compound & symmetry & case & theory & remark & result \\
\hline
RhLiNa2H6 (110) surface & Fm-3m, #225 & 7.6-Å-thick slab & LDA & doubtful: it includes the strain energy of another functional's geometry & E_surf 0.64 J m-2 \\
FeCaPN & P4/nmm, #129 & - & r2SCAN+SOC & - & average DOS within approximately ±0.4 eV of the Fermi level 0.343 states/eV per atom \\
Cu7Ag3 (110) surface & Pmmm, #47 & 8.1-Å-thick slab & HSE06 & doubtful & average DOS within approximately ±0.2 eV of the Fermi level 0.242 states/eV per atom \\
GaTa4GeC2 (11-20) surface & P-6m2, #187 & 6.3-Å-thick slab & r2SCAN+SOC & - & vacuum work function 4.01 eV \\
PdK5O2I & P4/mmm, #123 & neutral vacant O site, supercell size: 36 atoms, reference: pure elements & r2SCAN+D3(BJ) & - & energy of formation 4.55 eV \\
Cu2PtY3Cd2Mg & Amm2, #38 & - & r2SCAN & - & enthalpy of formation -0.50 eV/atom \\
Y3RhSi3 & P-1 & neutral Y vacancy (16-fold site), 28-atom cell & PBEsol & - & average DOS within approximately ±0.4 eV of the Fermi level 0.603 states/eV per atom \\
In4CdP4Se (11-20) surface & R3m, #160 & 8.4-Å-thick slab & r2SCAN & - & calculated minimum direct energy gap 1.545 eV \\
WMnO4 & P-1, #2 & neutral Mn on the W site, calculated in a cell of 36 atoms & AM05 & - & average DOS within approximately ±0.4 eV of the Fermi level 0.211 states/eV per atom; spin polarisation near the Fermi level 10.17 %; net spin magnetic moment per cell 3.076 Bohr magnetons; max. atomic spin moment ms 4.426 Bohr magnetons \\
Al2Ir3Y & P6/mmm, #191 & - & r2SCAN & - & calculated VBM–CBM gap 0.00 eV \\
GaIn5Se6 & P3m1, #156 & neutral vacant In site (site 2 of 5), supercell size: 36 atoms, reference: pure elements & vdW-DF-cx & doubtful: it includes the strain energy of another functional's geometry & energy of formation 2.41 eV \\
Ag3RhLa4 & Pmm2, #25 & - & PBEsol & - & ρ 7.771 g/cm^3; avg. NN distance rNN 2.932 Å; ⟨dNN⟩ for La 2.978 Å \\